uncovered (111) face of iridium, C atom (bonded to 2 F, and to 2 Ir of the surface) of intact adsorbed CF2, surface concentration Γ = 0.98 nm⁻² by RPBE ΔSCF on r2SCAN+rVV10 geometries (remark: its lab check passed, but had no case like this) → core-level C 1s binding energy (from the Fermi level, calibrated to one measured line) 287.10 eV
the reaction CH3CH2CH2CH2* → CH3CH2CH2CH* + H* on Si-terminated Mo3Si(110) by rev-vdW-DF2 (remark: this method missed its lab check) → activation barrier from the adsorbed reactant 0.99 eV
YAl3N4 (Cm), Si_N, ordered compound, not a random alloy, Wyckoff site 2a, 4 × Al at d_avg = 2.02 Å by r2SCAN meta-GGA (remark: a lower state may be missing; this charge state isn't settled) → local moment on the Si atom (charge +4, in its PAW sphere) 0.06 μB, local moment on the Si atom (charge +2, in its PAW sphere) 0.16 μB, local moment on the Si atom (charge 0, in its PAW sphere) 0.20 μB
added Cu atom in a-Ta3N5, charge state q = +2, electron chemical potential at midgap, average over the cells' most stable sites by PBEsol on r2SCAN geometries (remark: not checked against measurements; a learned potential made the glass) → solution energy (against bulk Cu) 0.01 eV, solution energy (against a free Cu atom) -4.07 eV
amorphous Si3N4 with 4.3 NH2 and 4.3 NH per nm², carrying the product of N-H* + MoO2Br2 → N-MoO2Br* + HBr, reaction MoO2Br* + H2 → MoHOBr(OH)*, 1.16 nm² cell by ωB97M-V//r2SCAN+rVV10 (remark: not checked against measurements; a lower path may exist; its edge-sharing tetrahedra may be unusually reactive; one patch of a glass that a learned potential made; the precursor's own reaction is doubtful; the slab has a lower form) → activation barrier (from the adsorbed state) 2.12 eV, transition-state energy (relative to the separated reactants) 2.00 eV
180° polarization domain wall on the (100) plane of orthorhombic ZrO2 (space group No. 29, Pca2_1), tetragonal distortion pattern preserved, polar layers aligned, strain perpendicular to the polar axis of 0% along a and +3% along b by r2SCAN+rVV10 (remark: not checked against measurements) → wall energy 160.9 mJ/m², barrier for the whole wall to move one step (with oxygen staying in its cation tetrahedron) 75.6 mJ/m², field that removes the barrier for the whole wall to move at 0 K (with oxygen staying in its cation tetrahedron) 8.5 MV/cm, change in polarization across the wall (with oxygen staying in its cation tetrahedron) 97.5 μC/cm², expansion across the wall 4 pm
freestanding HfO2 membrane with (101) faces and 8 cation layers, derived from the polar oIII polymorph (Pca2_1), top and bottom surfaces each with 3 adsorbed HF per 36 Å² cell, polar direction c by r2SCAN+rVV10 (remark: not checked against measurements; it may have no barrier to the lower form; only metastable) → spacing between cation layers 7 and 8 (counted from the polarization's positive face) 1.917 Å
germanium, Ti_i, atoms exchanged with reservoirs of the pure elements by r2SCAN with HSE06 band edges (remark: an unsure finite-size correction; a lower state may be missing; not checked against measurements) → formation energy with Fermi level in mid gap 1.77 eV, most stable charge with Fermi level in mid gap 1 e
chain-C6(ad) → CCCC(ad) + C2(ad) on the Al–Sc termination of Al3Sc(111), chain-C6: a chain of bare carbon atoms by harmonic transition-state theory on r2SCAN+rVV10//rev-vdW-DF2 (remark: the same calculation in rev-vdW-DF2 missed its lab check on barriers) → log10 of the forward rate constant in s⁻¹ (200 °C) 1.3, log10 of the forward rate constant in s⁻¹ (300 °C) 3.3, log10 of the forward rate constant in s⁻¹ (400 °C) 4.8
GaN in the layered hexagonal phase, with the layers constrained to be flat, at its own relaxed lattice constants by r2SCAN+rVV10 → lattice constant a 3.300 Å, lattice constant c 4.712 Å
CH3C(CH2)CH3 on Mo(110) by r2SCAN+rVV10//rev-vdW-DF2 (remark: the same calculation in rev-vdW-DF2 missed its lab check) → adsorption energy (negative if bound) -1.81 eV, formation energy (against CH4(g) and H2(g)) 1.89 eV
the aqueous cleavage of the Si-O bond of SiF-O at a corner of the cage Si4O6, whose other corners bear H (a cluster model of SiO2) by water, 3 further explicit waters, in pure water, associative path by LC-ωPBE-D3(BJ)/SMD//B3LYP-D4 (remark: this method missed its lab check) → Gibbs energy barrier at 25 °C (largest rise from the reactants or any minimum reached first) 32.1 kJ/mol, log10 of the Eyring rate per bond in s⁻¹ (25 °C, in pure water) 7.2
reaction cyclo[CH2CH2CHCHCH]* → CpH* + H* on N-terminated ε-TaN(10-11) by RPBE//rev-vdW-DF2 (remark: not checked against measurements) → reaction energy (each species adsorbed separately) -0.58 eV
silicon, Ag_Si, charge -1, spin 1, about C3v symmetry, nucleus: Si with 4 Si at 2.35 to 2.36 Å, 3.85 Å from the atom with the most spin, mean of 6 alike by HSE06 hybrid DFT (remark: the ground state is unsure; the isotropic part lacks core polarization) → isotropic ²⁹Si hyperfine coupling a -5.54 MHz, axial ²⁹Si hyperfine coupling b (A∥ = a + 2b) -1.75 MHz
Sn at an Ru site in a-Ru50Ta50, site-averaged by RPBE on r2SCAN geometries (remark: not checked against measurements; a learned potential made the glass; only 2 sites gave a value) → substitution energy (against bulk Sn and bulk Ru) 0.68 eV
pair of neutral Ge and Hf atoms in vacuum, lowest state found, head-on (180° c.m. scattering), c.m. energies by scalar-relativistic CCSD(T) (remark: not checked against measurements; lacks spin-orbit coupling, which matters here; less sure, as one determinant describes the pair poorly) → distance of closest approach (at 1 eV) 1.885 Å, distance of closest approach (at 3 eV) 1.798 Å, distance of closest approach (at 10 eV) 1.618 Å